Simulation summary

We ran r2SCAN+rVV10 on Ba2InTiTe5 (barium indium titanium telluride) in Cmc2_1 and found that its splitting between the top valence band and the next same-spin band is 0.00 eV.

When Fr2KScF6 in Fm-3m is calculated with r2SCAN, the heat of formation is -3.56 eV/atom.

We ran r2SCAN+rVV10 on Y2Ti2O5Te2 in I4/mmm and found that its yttrium 4d occupation number per atom is 1.6, its E_F-referenced center of mass of the occupied Y 4d partial DOS is -3.84 eV, its titanium 3d occupation number per atom is 2.0, its E_F-referenced center of mass of the occupied Ti 3d partial DOS is -5.99 eV, its oxygen 2p occupation number per atom is 4.9 and its E_F-referenced center of mass of the occupied O 2p partial DOS is -5.35 eV.

When Rh2Se2BrCl in Cm is calculated with r2SCAN + SOC, the r2SCAN+SOC band gap is 0.95 eV.

When Pd6AuIn in C2/m is calculated with r2SCAN, the plasma frequency is 4.91 eV, the r.m.s. Fermi speed is 4.79 ×10⁵ m/s, the λ × ρ_0 is 11.2 ×10⁻¹⁶ Ω m², the ħω_p,min is 4.50 eV, the max. plasma freq. is 5.20 eV and the resistivity–mean free path product along the best axis is 10.2 ×10⁻¹⁶ Ω m².

We ran r2SCAN on PdCu2Au6 in C2/m and found that its ρλ product along the least favorable axis is 11.4 ×10⁻¹⁶ Ω m².

When Ni5Ir4Si4 (nickel iridium silicide) in I4/m is calculated with r2SCAN, the nickel 3d occupation number per atom is 8.9, the E_F-referenced center of mass of the occupied Ni 3d partial DOS is -2.20 eV, the iridium 5d occupation number per atom is 8.1, the E_F-referenced center of mass of the occupied Ir 5d partial DOS is -3.60 eV, the silicon 3p occupation number per atom is 2.9 and the E_F-referenced center of mass of the occupied Si 3p partial DOS is -5.48 eV.

We ran r2SCAN on Y2Cu4Ge3Si in P-4m2 and found that its yttrium 4d occupation number per atom is 2.2, its E_F-referenced center of mass of the occupied Y 4d partial DOS is -2.82 eV, its copper 3d occupation number per atom is 9.7, its E_F-referenced center of mass of the occupied Cu 3d partial DOS is -3.78 eV, its germanium 4s occupation number per atom is 1.4 and its E_F-referenced center of mass of the occupied Ge 4s partial DOS is -9.14 eV.

When C10H18O4S2 in P2_1/c is calculated with r2SCAN+rVV10, the electron effective mass m_n* (density of states) is 9.0 m0, the conduction band effective density of states N_c at 300 K is 6.8e+20 cm⁻³, the spacing of the two lowest CBs is 0.00 eV, the valence-band hole effective mass is 6.3 m0, the density-of-states mass m_d* for holes is 10 m0 and the effective density of states in the valence band at 300 K is 8.1e+20 cm⁻³.

We ran r2SCAN on V12RhPt3 in Pmmm and found that its V-3d N(E_F) per eV per V atom is 1.15, its Rh-4d N(E_F) per eV per Rh atom is 0.51 and its Pt-5d N(E_F) per eV per Pt atom is 0.42.

When GdMnSi (gadolinium manganese silicide) in P4/nmm is calculated with r2SCAN, the mean atoms-in-molecules (AIM) charge on Gd is 1.28 e, the mean atoms-in-molecules (AIM) charge on Mn is 0.33 e and the mean atoms-in-molecules (AIM) charge on Si is -1.61 e.

When intermetallic La2Mg4NiAu in Amm2 is calculated with r2SCAN, the mean atoms-in-molecules (AIM) charge on La is 1.11 e, the mean atoms-in-molecules (AIM) charge on Mg is 0.94 e, the mean atoms-in-molecules (AIM) charge on Ni is -3.02 e and the mean atoms-in-molecules (AIM) charge on Au is -2.99 e.

When Li6MnFe(CO3)2(PO4)2 in Pm is calculated with r2SCAN+U, the manganese 3d occupation number per atom is 5.2, the barycentre of the filled part of the Mn 3d band referenced to the valence band edge E_v is -2.42 eV, the iron 3d occupation number per atom is 6.2, the barycentre of the filled part of the Fe 3d band referenced to the valence band edge E_v is -3.11 eV, the carbon 2p occupation number per atom is 1.4 and the barycentre of the filled part of the C 2p band referenced to the valence band edge E_v is -7.18 eV.

We ran r2SCAN on intermetallic W2NiIr in Pmmm and found that its interband contribution to ε_2 at 0.5 eV is 85, its interband contribution to ε_2 at 0.75 eV is 55, its interband contribution to ε_2 at 1 eV is 38, its interband contribution to ε_2 at 1.25 eV is 42, its interband contribution to ε_2 at 1.5 eV is 37 and its interband contribution to ε_2 at 2 eV is 34.

When PbPdIrO6 in P-31c is calculated with r2SCAN, the hole effective mass in the ab plane is 1.1 m0 and the c-axis hole effective mass is 0.23 m0.

When MnCo2ZnN (manganese cobalt zinc nitride) in P4/mmm is calculated with r2SCAN, the Mn-3d N(E_F) per eV per Mn atom is 0.39, the Co-3d N(E_F) per eV per Co atom is 0.89, the Zn-3d N(E_F) per eV per Zn atom is 0.015 and the N-2p N(E_F) per eV per N atom is 0.17.